{"compound": "trigonal NNbTa", "space_group": "P31m", "method": "DFT-PBEsol", "DOS within ~0.2 eV of EF [states/eV per atom]": 0.362}
{"compound": "cubic elemental tantalum (Ta)", "space_group": "Fm-3m", "method": "DFT-PBEsol", "remark": "doubtful: the cell is unstable against strain in DFT", "second-order elastic constant C11 [GPa]": 107.3, "second-order elastic constant C12 [GPa]": 251.3, "second-order elastic constant C44 [GPa]": 51.76}